Simulation summary

Na5HCl3F (Cm)
functional: r²SCAN
energy of mixing from Na5HF4 and Na5HCl4 in the C2/m structure: 37.88 meV/atom